According to r2SCAN+rVV10, Y–Gd co-doped polar o-phase HfO₂ (Pca2_1) with Y on 6.25% and Gd on 6.25% of cation sites, compensated by vacancies on 3.12% of O sites (cell and ions relaxed to zero stress, single Hf₂₈Y₂Gd₂O₆₂ SQS cell) (remark: not checked against measurements) has a tr(ε∞)/3 of 4.60.
According to r2SCAN+rVV10, Mg-doped, O-deficient tetragonal ZrO₂ (P42/nmc) with Mg on 6.25% of cation sites and compensating vacancies on 3.12% of O sites (cell and ions relaxed to zero stress, single Zr₃₀Mg₂O₆₂ SQS cell) (remark: not checked against measurements) has a tr(ε∞)/3 of 4.95.
At the r2SCAN+rVV10 level, P21/c-phase HfO₂ with 3.12% of cation sites Gd, 3.12% of cation sites Sc and 1.56% of O sites vacant to compensate charge (cell and ions relaxed to zero stress, single Hf₃₀GdScO₆₃ SQS cell) (remark: not checked against measurements) shows a tr(ε∞)/3 of 4.54.
According to r2SCAN+rVV10, P21/c ZrO₂ with 3.12% of the cations replaced by Ca and 6.25% by Nb (cell and ions relaxed to zero stress, single Zr₂₉Nb₂CaO₆₄ SQS cell) (remark: not checked against measurements) has a tr(ε∞)/3 of 4.96.